First-principles data

tetragonal MoRu2Si (P4/mmm, tetragonal) was studied in rev-vdW-DF2 (remark: doubtful: it includes the strain energy of another functional's geometry), where its heat of formation equals -0.28 eV per atom.

MgZn3Se3Te (Amm2) (+3% biaxial strain in the (001) plane, other dimensions held) was studied in DD-r2SCANH, where its calculated band gap E_g equals 2.46 eV.